First-principles data

Ga₂GeSr₅ (space group No. 140) by r2SCAN => per-atom electron population of the occupied Ge(4p) states 4.2, band center ε_4p − E_F of occupied Ge states -1.22 eV
Ga₃La₂Pt₄Sn (space group No. 115) by r2SCAN => per-atom electron population of the occupied La(5d) states 2.0, band center ε_5d − E_F of occupied La states -2.76 eV, per-atom electron population of the occupied La(4f) states 0.2, band center ε_4f − E_F of occupied La states -2.04 eV, per-atom electron population of the occupied Pt(5d) states 9.0, band center ε_5d − E_F of occupied Pt states -3.56 eV
Ni₈Rh (space group No. 139) by r2SCAN => per-atom electron population of the occupied Ni(3d) states 8.8, band center ε_3d − E_F of occupied Ni states -2.40 eV, per-atom electron population of the occupied Rh(4d) states 8.4, band center ε_4d − E_F of occupied Rh states -3.30 eV
FeLiO₆Sr₃ (space group No. 167) by r2SCAN+U => per-atom electron population of the occupied Fe(3d) states 5.6, centre of gravity of the occupied Fe 3d states with respect to the top of the valence band -5.27 eV, per-atom electron population of the occupied O(2p) states 5.1, centre of gravity of the occupied O 2p states with respect to the top of the valence band -1.72 eV
Cl₂F₆NpRb (space group No. 71) by r2SCAN+rVV10 => per-atom electron population of the occupied Rb(4p) states 6.0, centre of gravity of the occupied Rb 4p states with respect to the top of the valence band -8.96 eV, per-atom electron population of the occupied Np(6d) states 1.3, centre of gravity of the occupied Np 6d states with respect to the top of the valence band -4.80 eV, per-atom electron population of the occupied Np(5f) states 3.5, centre of gravity of the occupied Np 5f states with respect to the top of the valence band -2.04 eV
As₂CaCuO₇ (space group No. 14) by r2SCAN+U => per-atom electron population of the occupied O(2p) states 5.0, centre of gravity of the occupied O 2p states with respect to the top of the valence band -2.52 eV
O₆PSrV (space group No. 14) by r2SCAN => per-atom electron population of the occupied V(3d) states 2.9, centre of gravity of the occupied V 3d states with respect to the top of the valence band -3.24 eV, per-atom electron population of the occupied P(3p) states 1.0, centre of gravity of the occupied P 3p states with respect to the top of the valence band -4.90 eV, per-atom electron population of the occupied O(2p) states 4.9, centre of gravity of the occupied O 2p states with respect to the top of the valence band -2.48 eV
BiCoF₆Na (space group No. 163) by r2SCAN+U => per-atom electron population of the occupied Bi(6s) states 1.9, centre of gravity of the occupied Bi 6s states with respect to the top of the valence band -8.09 eV, per-atom electron population of the occupied Bi(6p) states 0.9, centre of gravity of the occupied Bi 6p states with respect to the top of the valence band -5.02 eV, per-atom electron population of the occupied Co(3d) states 7.1, centre of gravity of the occupied Co 3d states with respect to the top of the valence band -2.09 eV
AgAu₆Ga (space group No. 123) by r2SCAN => per-atom electron population of the occupied Ag(4d) states 9.9, band center ε_4d − E_F of occupied Ag states -4.60 eV, per-atom electron population of the occupied Au(5d) states 9.7, band center ε_5d − E_F of occupied Au states -4.60 eV, per-atom electron population of the occupied Ga(4s) states 1.5, band center ε_4s − E_F of occupied Ga states -6.52 eV
CrLi₄O₁₂W₃ (space group No. 1) by r2SCAN+U => per-atom electron population of the occupied Cr(3d) states 4.0, centre of gravity of the occupied Cr 3d states with respect to the top of the valence band -3.25 eV, per-atom electron population of the occupied W(5d) states 3.1, centre of gravity of the occupied W 5d states with respect to the top of the valence band -5.96 eV, per-atom electron population of the occupied O(2p) states 5.0, centre of gravity of the occupied O 2p states with respect to the top of the valence band -4.42 eV
OSb₃Zr₅ (space group No. 193) by r2SCAN => per-atom electron population of the occupied O(2p) states 4.9, band center ε_2p − E_F of occupied O states -6.56 eV
Pd₅Sc₂Si₃ (space group No. 36) by r2SCAN => per-atom electron population of the occupied Sc(3d) states 1.8, band center ε_3d − E_F of occupied Sc states -2.34 eV, per-atom electron population of the occupied Pd(4d) states 9.3, band center ε_4d − E_F of occupied Pd states -3.89 eV, per-atom electron population of the occupied Si(3p) states 3.0, band center ε_3p − E_F of occupied Si states -3.77 eV
BaCrF₄ (space group No. 140) by r2SCAN+U => per-atom electron population of the occupied Ba(5p) states 5.9, centre of gravity of the occupied Ba 5p states with respect to the top of the valence band -11.65 eV, per-atom electron population of the occupied Cr(3d) states 4.3, centre of gravity of the occupied Cr 3d states with respect to the top of the valence band -0.98 eV, per-atom electron population of the occupied F(2p) states 5.8, centre of gravity of the occupied F 2p states with respect to the top of the valence band -4.74 eV
C₁₆H₆Cu₂N₁₆ (space group No. 14) by r2SCAN+rVV10 => per-atom electron population of the occupied Cu(3d) states 9.2, centre of gravity of the occupied Cu 3d states with respect to the top of the valence band -2.24 eV, per-atom electron population of the occupied C(2p) states 2.3, centre of gravity of the occupied C 2p states with respect to the top of the valence band -5.28 eV, per-atom electron population of the occupied N(2p) states 3.7, centre of gravity of the occupied N 2p states with respect to the top of the valence band -3.99 eV
Ni₅Sb₅Ta₃ (space group No. 5) by r2SCAN => per-atom electron population of the occupied Ta(5d) states 4.1, centre of gravity of the occupied Ta 5d states with respect to the top of the valence band -2.75 eV, per-atom electron population of the occupied Ni(3d) states 8.9, centre of gravity of the occupied Ni 3d states with respect to the top of the valence band -2.40 eV, per-atom electron population of the occupied Sb(5s) states 1.6, centre of gravity of the occupied Sb 5s states with respect to the top of the valence band -9.88 eV
Ge₃IrSc₃ (space group No. 62) by r2SCAN => per-atom electron population of the occupied Ge(4p) states 3.1, band center ε_4p − E_F of occupied Ge states -3.56 eV
CeP₈Sr₄Th₃ (space group No. 166) by r2SCAN+rVV10 => per-atom electron population of the occupied P(3p) states 4.2, centre of gravity of the occupied P 3p states with respect to the top of the valence band -1.26 eV
BaYSn3 (space group Cmcm) by r2SCAN => per-atom electron population of the occupied Ba(5p) states 6.0, band center ε_5p − E_F of occupied Ba states -14.12 eV, per-atom electron population of the occupied Y(4d) states 2.0, band center ε_4d − E_F of occupied Y states -2.08 eV, per-atom electron population of the occupied Sn(5s) states 1.5, band center ε_5s − E_F of occupied Sn states -7.50 eV
Cl₆NaU (space group No. 12) by r2SCAN+rVV10 => per-atom electron population of the occupied U(6d) states 2.5, per-atom electron population of the occupied U(5f) states 2.7, centre of gravity of the occupied U 5f states with respect to the top of the valence band -1.27 eV, per-atom electron population of the occupied Cl(3p) states 5.3, centre of gravity of the occupied Cl 3p states with respect to the top of the valence band -2.19 eV
BiKS₃Sn (space group No. 11) by r2SCAN+rVV10 => per-atom electron population of the occupied K(3p) states 6.0, centre of gravity of the occupied K 3p states with respect to the top of the valence band -13.52 eV, per-atom electron population of the occupied Bi(6s) states 2.0, centre of gravity of the occupied Bi 6s states with respect to the top of the valence band -9.78 eV, per-atom electron population of the occupied Bi(6p) states 2.2, per-atom electron population of the occupied Sn(5s) states 1.8
Fe3ZnSb8 (space group P2/m) by r2SCAN => per-atom electron population of the occupied Fe(3d) states 6.9, band center ε_3d − E_F of occupied Fe states -2.18 eV, per-atom electron population of the occupied Zn(3d) states 10, band center ε_3d − E_F of occupied Zn states -7.67 eV, per-atom electron population of the occupied Sb(5s) states 1.8, band center ε_5s − E_F of occupied Sb states -9.44 eV
As₂NiRhSr (space group No. 129) by r2SCAN => per-atom electron population of the occupied As(4p) states 3.8, band center ε_4p − E_F of occupied As states -4.05 eV
KEu2TaO6 (space group C2/m) by r2SCAN => per-atom electron population of the occupied K(3p) states 5.9, centre of gravity of the occupied K 3p states with respect to the top of the valence band -12.53 eV, per-atom electron population of the occupied Eu(5d) states 1.1, centre of gravity of the occupied Eu 5d states with respect to the top of the valence band -3.06 eV, per-atom electron population of the occupied Eu(4f) states 6.2, centre of gravity of the occupied Eu 4f states with respect to the top of the valence band -1.07 eV
Ag2InPaI8 (space group P-1) by r2SCAN+rVV10 => per-atom electron population of the occupied Ag(4d) states 9.9, centre of gravity of the occupied Ag 4d states with respect to the top of the valence band -3.38 eV, per-atom electron population of the occupied In(5s) states 1.9, centre of gravity of the occupied In 5s states with respect to the top of the valence band -2.91 eV, per-atom electron population of the occupied In(5p) states 1.1, per-atom electron population of the occupied Pa(6d) states 2.8
InMnRh₂ (space group No. 123) by r2SCAN => per-atom electron population of the occupied Rh(4d) states 8.5, band center ε_4d − E_F of occupied Rh states -2.18 eV, per-atom electron population of the occupied Mn(3d) states 5.5, band center ε_3d − E_F of occupied Mn states -2.48 eV, per-atom electron population of the occupied In(5s) states 1.0, band center ε_5s − E_F of occupied In states -6.48 eV
Ba₂InRh₂ (space group No. 15) by r2SCAN => per-atom electron population of the occupied In(5p) states 2.3, band center ε_5p − E_F of occupied In states -2.18 eV
C10H8Cl2Cu2N2 (space group P21/c) by r2SCAN+rVV10 => per-atom electron population of the occupied C(2p) states 2.6, centre of gravity of the occupied C 2p states with respect to the top of the valence band -6.27 eV, per-atom electron population of the occupied Cl(3p) states 5.6, centre of gravity of the occupied Cl 3p states with respect to the top of the valence band -4.32 eV
Sc6RuTe2 (space group P-62m) by r2SCAN => per-atom electron population of the occupied Sc(3d) states 1.9, band center ε_3d − E_F of occupied Sc states -1.63 eV, per-atom electron population of the occupied Ru(4d) states 7.5, band center ε_4d − E_F of occupied Ru states -2.48 eV, per-atom electron population of the occupied Te(5s) states 1.7, band center ε_5s − E_F of occupied Te states -12.82 eV
Ce₂NpS₆Tl₃ (space group No. 12) by r2SCAN+rVV10 => per-atom electron population of the occupied Np(6d) states 1.9, per-atom electron population of the occupied Np(5f) states 4.2, centre of gravity of the occupied Np 5f states with respect to the top of the valence band -0.84 eV, per-atom electron population of the occupied S(3p) states 4.6, centre of gravity of the occupied S 3p states with respect to the top of the valence band -3.30 eV
FePt9Ga2 (space group P4/mmm) by r2SCAN => per-atom electron population of the occupied Fe(3d) states 6.3, band center ε_3d − E_F of occupied Fe states -4.21 eV, per-atom electron population of the occupied Pt(5d) states 8.9, band center ε_5d − E_F of occupied Pt states -3.54 eV, per-atom electron population of the occupied Ga(4s) states 1.3, band center ε_4s − E_F of occupied Ga states -6.86 eV
InPd₅Sn (space group No. 123) by r2SCAN => per-atom electron population of the occupied Pd(4d) states 9.4, band center ε_4d − E_F of occupied Pd states -2.55 eV, per-atom electron population of the occupied In(5s) states 1.1, band center ε_5s − E_F of occupied In states -5.88 eV, per-atom electron population of the occupied In(5p) states 1.9, band center ε_5p − E_F of occupied In states -3.52 eV
C₅H₁₃N₃O₅ (space group No. 4) by r2SCAN+rVV10 => per-atom electron population of the occupied N(2p) states 3.2, centre of gravity of the occupied N 2p states with respect to the top of the valence band -7.11 eV